DFT results

ZrIn2I4Cl2 (C2/m) was studied in r²SCAN+rVV10, where its m_e* equals 0.99 m_0.

Within DFT-r2SCAN, AgCu2Pd5 (I4/mmm) is found to have a DOS(E_F) of 0.62 per eV per atom.

Within r²SCAN+U+rVV10, TlCoMnCl6 (P1) is found to have a density of states effective mass for electrons of 2.5 m_0, an effective conduction band density of states (300 K) of 9.8e+19 cm^-3, an energy distance to the next-lowest conduction band with the same spin orientation of 2.35 eV, an E_CBM(opposite spin) − E_CBM of 2.82 eV, a hole effective mass m_h* of 1.1 m_0 and a hole DOS mass m_dh of 1.6 m_0.

Y3PdAl3Ge2 (P-62m) was studied in DFT-r2SCAN, where its interband imaginary permittivity ε″ at 3 eV equals 19 and its interband imaginary permittivity ε″ at 5 eV equals 8.3.

La8IrGa2 (C2/m) was studied in DFT-r2SCAN, where its unscreened plasma energy of the conduction electrons equals 2.21 eV, its minimum unscreened plasma energy over polarizations equals 2.06 eV, its lowest bulk plasmon energy equals 11.42 eV, its plasmonic FOM (−Re ε/Im ε) at 633 nm equals 0.25, its absorptance averaged over the solar spectrum in the opaque limit equals 37 % and its visible light transmittance of a 10 nm film equals 19 %.

ZnBa2Ge2 (C2/m) was studied in DFT-r2SCAN, where its reflectance at 450 nm equals 51 %, its reflectance at 550 nm equals 51 %, its reflectance at 633 nm equals 50 % and its reflectance at 650 nm equals 50 %.

C12H14BiBr5N2 (P2_1) was studied in r²SCAN+rVV10, where its average net Bader charge per N atom equals -1.35 e, its average net Bader charge per H atom equals 0.12 e, its average net Bader charge per Bi atom equals 1.54 e, its average net Bader charge per C atom equals 0.22 e and its average net Bader charge per Br atom equals -0.63 e.

In the lab, TiSi2 (Fddd) shows a formation enthalpy of -42.9 kcal/mol, or -0.62 eV/atom (298 K). Within DFT-r2SCAN, C54 TiSi2 (Fddd) is found to have a formation enthalpy of -0.52 eV per atom.

Within r²SCAN with spin–orbit coupling, (NH4)2PaF7 (P21/c) is found to have a valence-band spin splitting Δ_v of 0.00 meV, a valence-band linear Rashba/Dresselhaus spin-splitting coefficient of 0.00 eV Å, a SOC-induced conduction-band spin splitting of 0.00 meV and a conduction-band spin-splitting coefficient α of 0.00 eV Å.

Sm2NdNa3S6 (C2/m) was studied in DFT-r2SCAN (remark: 4f levels left out), where its E_hull equals 1 meV/atom and its theoretical density equals 4.08 g/cm³.

Ba2Sr7 (P-3m1) was studied in DFT-r2SCAN, where its resistivity–mean free path product along the worst axis equals 63.1 ×10⁻¹⁶ Ω m².

Within r²SCAN+rVV10, Bi2TeI (R-3m) is found to have an in-plane (ab) electron effective mass of 0.083 m_0 and a m_e*[001] of 0.44 m_0.